First-principles data

crystal, symmetry, method, remark, result
Ti2Nb21S43, "R3, rhombohedral", r2SCAN+rVV10, the magnetic order is undecided, largest atomic moment 0.12 μB; magnetisation 0.00 T; size of the spin polarisation at Fermi level 4 %; lead of parallel spins over the best other order 1 meV per magnetic atom
Zr2GeSi3 (102) surface, "Amm2, orthorhombic", the study of adsorption in HSE06+D4 (starting from r2SCAN's structures), on one of two sides that nearly tie, adsorption energy of N by HSE06+D4 -1.13 eV; adsorption energy of H less that of N by HSE06+D4 0.45 eV